Computed values

Calculations on wurtzite CdTe (space group P63mc) with SevenNet-l3i5 (machine-learned potential) yield a lowest optical phonon at the zone centre (negative if imaginary) of 27.27 cm⁻¹.